Simulation summary

When MoNbN2 (P-6m2) (+1.6% uniaxial strain along [0001]) is calculated with revPBE, the density of states within about 0.2 eV of the Fermi level is 0.509 states/eV per atom and the mean Fermi velocity is 3.587 10⁵ m/s.
When Co4Mn3 (R-3m, #166) is calculated with DFT (r2SCAN), the density of states within about 0.2 eV of the Fermi level is 1.490 states/eV per atom.
When Ge2SbTe5V (P3m1, #156) ((0001) in-plane biaxial strain of +0.8%) is calculated with DFT-LDA, the density of states within about 0.2 eV of the Fermi level is 0.449 states/eV per atom, the spin polarisation near the Fermi level is 91.04 % and the largest spin moment on one atom is 1.979 μB.
We ran DFT (r2SCAN) on TiNiGe2Si2 (C2) (at 20 GPa) and found that its density of states within about 0.2 eV of the Fermi level is 0.502 states/eV per atom.